{"compound": "Fd-3m YIr2(100)/P63mc GaN(11-20) stack", "method": "r²SCAN+rVV10 with HSE06 band edges", "remark": "this method failed a lab check: a barrier's change between two metals on one substrate", "n-type barrier height [eV]": 1.23, "p-type barrier height [eV]": 1.97}
{"compound": "BaBi2O4", "space_group": "C2/m", "method": "r²SCAN", "net magnetic moment μ [μB/atom]": 0.00}
{"compound": "Fd-3m Si(110)/Pnma K2SO4(100), lattice match 3", "method": "r²SCAN+rVV10", "interfacial work of separation [J/m^2]": 0.394, "shortest distance across the interface [Å]": 1.79, "interfacial dipole [eV]": 2.06}
{"compound": "Fm-3m Ag(100) on P4/mmm MnPt(001)", "method": "r²SCAN+rVV10", "interfacial work of separation [J/m^2]": 3.29, "shortest distance across the interface [Å]": 2.87, "interfacial contact potential [eV]": -0.817}